## TaLi₅O₅ (space group C2/m, #12)
rVV10 results
volume: 10.0 Å³ per atom

## NbRuCoAl (space group P4mm), +2% uniaxial strain along [001]
SevenNet-0 (machine-learned potential) results
remark: doubtful: it relaxed to a cell whose proportions differ from the given one's by over 8%
lowest optical phonon at the zone centre (negative if imaginary): 87.78 cm⁻¹

## NbGaC₂ (space group P6₃mc, #186)
DFT (PBE) results
lattice constant a: 3.436 Å
lattice constant c: 10.88 Å
density: 5.574 g/cm³
mean distance to the nearest neighbour: 2.029 Å

## AlSc₂YN₄ (space group I4/mmm, #139)
PET-OMat-S (machine-learned potential) results
formation energy: -1.58 eV per atom